compound & system & method & remark & result \\
\hline
polar orthorhombic (Pca21) HfO2 with Y on 6.25% of the cation sites and F on 3.12% of the anion sites & stress-free, one quasi-random Hf30Y2O62F2 cell, uniform polarization reversal with oxygen crossing the cation planes, through Pbcm & HSE06 on r²SCAN+rVV10 geometries & - & calculated band gap (at the transition state) 5.87 eV \\
(010) 180° domain wall in orthorhombic Pca21 ZrO2 & with the tetragonal pattern kept and the polar layers shifted by half a cell, strained across the polar axis by +3% along a and 0% along b & r²SCAN+rVV10 & not checked against measurements & calculated band gap (of a single domain, on the supercell's k-mesh) 4.37 eV; calculated band gap (with the walls, on the supercell's k-mesh) 4.37 eV; ΔEv (relative to single domain) 0.02 eV; conduction band edge relative to a single domain's 0.02 eV \\
rutile TiO2 with 1 Ti replaced by Be and 2 by Ta in a supercell of 8 formula units & lowest arrangement found, stress-free, space group Cm & DD-PBE0 on r²SCAN+rVV10 geometries & not checked against measurements; the rutile cell is partly reconstructed & calculated band gap 3.87 eV \\
wurtzite GaN with Gd on 33.3% of the cation sites & (0001) film at -3% biaxial strain, one quasi-random Ga32Gd16N48 cell & r²SCAN & the same calculation in HSE06 missed its lab check; 4f levels left out & calculated band gap (counting any defect levels) 2.16 eV \\
P42/nmc-phase Hf0.5Zr0.5O2 whose cation sites are 3.12% Mg and whose O sites are 1.56% vacant, the vacancies compensating the dopant & clamped to the polar phase's (001) plane at +1% biaxial strain, in its own lowest orientation, one quasi-random Zr16Hf15MgO63 cell & PBEsol & not checked against measurements; the tetragonal cell is distorted, and is tetragonal only on average & calculated band gap (counting any defect levels) 3.97 eV \\
Pca2₁ Hf0.5Zr0.5O2 with 6.25% Fe on cation sites, compensated by vacancies on 1.56% of O sites & stress-free, one quasi-random Hf15Zr15Fe2O63 cell, uniform polarization reversal through the tetragonal structure & HSE06 on r²SCAN+rVV10 geometries & the tetragonal structure is distorted & calculated band gap (at the transition state) 3.86 eV \\
Zn+Ti co-substituted AlN in the zinc blende structure (cation site fractions: Zn 12.5%, Ti 12.5%) & stress-free, one quasi-random Al36Zn6Ti6N48 cell & r²SCAN+rVV10 & the same calculation in HSE06 missed its lab check & calculated band gap (counting any defect levels) 1.97 eV \\
Mg-Ta co-doped h-BN-like AlN (25% Mg, 12.5% Ta of cation sites), constrained to be planar & clamped to the wurtzite phase's (0001) plane at +2% biaxial strain, one quasi-random Al30Mg12Ta6N48 cell & r²SCAN & the same calculation in HSE06 missed its lab check & calculated band gap (counting any defect levels) 1.01 eV \\
Gd,Si-codoped polar orthorhombic (Pca2_1) ZrO2 with Gd on 12.5% and Si on 6.25% of the cation sites and compensating vacancies on 3.12% of the O sites & stress-free, one quasi-random Zr26Gd4Si2O62 cell, uniform polarization reversal with oxygen crossing the cation planes, through Pbcm & HSE06 on r²SCAN+rVV10 geometries & the polar phase is strongly distorted; 4f levels left out & calculated band gap (at the transition state) 4.92 eV \\
rutile cell of 16 TiO2 formula units with 4 O replaced with F and 1 Ti atom removed & lowest arrangement found, stress-free, space group P1 & DD-PBE0 on r²SCAN+rVV10 geometries & not checked against measurements & calculated band gap 3.34 eV \\
layered hexagonal (held flat) AlN with Mg on 4.17% of the cation sites and Ta on 2.08% of the cation sites & stress-free, one quasi-random Al45Mg2TaN48 cell & r²SCAN & the same calculation in HSE06 missed its lab check & calculated band gap (counting any defect levels) 2.49 eV \\
the 180° domain wall on (110) in tetragonal PbTiO3 & - & HSE06 on r²SCAN+rVV10 geometries & not checked against measurements & calculated band gap (of a single domain, on the supercell's k-mesh) 2.92 eV; calculated band gap (with the walls, on the supercell's k-mesh) 2.92 eV; ΔEv (relative to single domain) -0.04 eV; conduction band edge relative to a single domain's -0.04 eV \\
tetragonal (P42/nmc) HfO2 with Ce on 25% of the cation sites & stress-free, one quasi-random Hf24Ce8O64 cell & HSE06 on r²SCAN+rVV10 geometries & not checked against measurements; the tetragonal cell is distorted, and is tetragonal only on average & calculated band gap (counting any defect levels) 3.73 eV \\
wurtzite AlN alloyed with Sc at 37.5% of the cation sites & stress-free, one quasi-random Al30Sc18N48 cell & PBEsol & the same calculation in HSE06 missed its lab check & calculated band gap (counting any defect levels) 3.17 eV \\
Al,Ti-codoped polar orthorhombic (Pca2_1) HfO2 with Al on 12.5% and Ti on 6.25% of the cation sites and compensating vacancies on 3.12% of the O sites & stress-free, one quasi-random Hf26Al4Ti2O62 cell, uniform polarization reversal with oxygen crossing the cation planes, through Pbcm & HSE06 on r²SCAN+rVV10 geometries & the polar phase is strongly distorted & calculated band gap (at the transition state) 4.50 eV \\
Hf0.5Zr0.5O2 (Pca2₁) doped with Ce at 6.25% of the cation sublattice & (001) film at +1% biaxial strain, one quasi-random Hf15Zr15Ce2O64 cell, uniform polarization reversal with the polar and spacer layers swapping roles & HSE06 on r²SCAN+rVV10 geometries & - & calculated band gap (at the transition state) 4.15 eV \\
ZrO2 (polar orthorhombic, No. 29) doped with Y and Nb on 6.25% and 6.25% of the cation sites respectively & (001) film at 0% biaxial strain, one quasi-random Zr28Y2Nb2O64 cell, uniform polarization reversal through the tetragonal structure & HSE06 on r²SCAN+rVV10 geometries & - & calculated band gap (at the transition state) 4.86 eV \\
m-phase ZrO2 (P21/c) containing aluminum at 6.25% and tantalum at 6.25% of all cations & stress-free, one quasi-random Zr28Al2Ta2O64 cell & r²SCAN+rVV10 & not checked against measurements & calculated band gap (counting any defect levels) 4.01 eV \\
antipolar orthorhombic (Pbca) Hf0.5Zr0.5O2 with Y on 6.25% of the cation sites and compensating vacancies on 1.56% of the O sites & clamped to the polar phase's (111) plane at -3% biaxial strain, in its own lowest orientation, one quasi-random Hf15Zr15Y2O63 cell & r²SCAN+rVV10 & not checked against measurements & calculated band gap (counting any defect levels) 3.76 eV \\
Pca2₁ ZrO2 with 6.25% Zn on cation sites, compensated by vacancies on 3.12% of O sites & stress-free, one quasi-random Zr30Zn2O62 cell, uniform polarization reversal with oxygen crossing the cation planes, through Pbcm & HSE06 on r²SCAN+rVV10 geometries & includes an atom's hop to another site & calculated band gap (at the transition state) 4.79 eV \\
α-PbO2-type TiO2 with 1 In for Ti and 1 Sb for Ti in 8 formula units & lowest arrangement found, stress-free, space group C2 & HSE06 on r²SCAN+rVV10 geometries & not checked against measurements; the α-PbO2-type cell's phonons weren't tested & calculated band gap 4.05 eV \\
cubic (zinc blende) Al0.67Sc0.33N with 12.5 cation% substitutional Mg and compensating N vacancies (4.17% of N sites) & stress-free, one quasi-random Al26Sc16Mg6N46 cell & r²SCAN+rVV10 & the same calculation in HSE06 missed its lab check & calculated band gap (counting any defect levels) 1.84 eV \\
180° domain wall parallel to (31-40) in CuI (wurtzite, P6_3mc) & an IDB* with a kink every 3½ cells, whose step moves those kinks, at +3% biaxial strain across the polar axis & HSE06 on r²SCAN+rVV10 geometries & not checked against measurements; small changes of the gap are unreliable & calculated band gap (of a single domain, on the supercell's k-mesh) 2.60 eV; calculated band gap (with the walls, on the supercell's k-mesh) 2.56 eV; ΔEv (relative to single domain) -0.02 eV; conduction band edge relative to a single domain's -0.06 eV \\
polar orthorhombic (Pca21) ZrO2 with Nb on 12.5% of the cation sites and N on 6.25% of the anion sites & stress-free, one quasi-random Zr28Nb4O60N4 cell, lowest unconstrained path found for polarization reversal in 32 formula units & HSE06 on r²SCAN+rVV10 geometries & - & calculated band gap (at the transition state) 4.10 eV \\